DFT results

crystal & system & functional & remark & result \\
\hline
(2×2)-O_fcc/Ir(111) at θ_O = 0.25 & N atom (bonded to 2 N, and to Ir of the surface) of intact adsorbed benzotriazole, coverage 0.98 per nm² & r2SCAN on r2SCAN+rVV10 geometries & - & Bader charge on N in the ground state -0.17 e; Bader charge on core-ionised N, counting the hole's positive charge -0.49 e; extra electrons in the adsorbate's Bader volumes with the core hole relative to the ground state (overestimate of charge transfer) 0.83 \\
underdense amorphous InGaZnO₄ of density 5.24 g/cm³ & O atom (bonded to 2 In, 1 Ga and 1 Zn; to 2 In and 1 Zn without the defect; 3.58 Å from the defect) at interstitial H (charge +1; as a hydroxyl; nearest metals Zn at 2.4 Å, Zn at 2.4 Å, In at 2.7 Å, In at 2.7 Å and In at 2.7 Å) & LAK on r2SCAN geometries & such values missed their lab check; a learned potential made the glass; the sign means little, as η is near 1 & C_Q(¹⁷O) 2.81 MHz \\
β-Si₃N₄(0001) surface terminated with 6.0 NH₂ and 6.0 NH per nm² & band of the Si-N stretch of NH2 bonded to Hf and Si (mixed with the motion of the slab's own bonds; one mode per cell) at the reacting site after the step N-H* + Hf(NEtMe)4 → N-Hf(NEtMe)3* + HNEtMe, 1.5 nm² cell & PBEsol & the product may have lower forms & avg. bond length (stretching bonds) 1.764 Å \\
amorphous mixed oxide of indium, gallium and zinc in the atomic proportions 3:1:1 & O atom (bonded to 2 Ga and 1 Zn; 2.90 Å from the defect) at interstitial H (charge -1; as H on metal; nearest metals Zn at 1.7 Å, In at 1.9 Å, Zn at 2.5 Å, Ga at 3.0 Å and In at 3.1 Å) & LAK on r2SCAN geometries & such values missed their lab check; a learned potential made the glass; usually not the lowest form at this charge & C_Q(¹⁷O) 4.25 MHz \\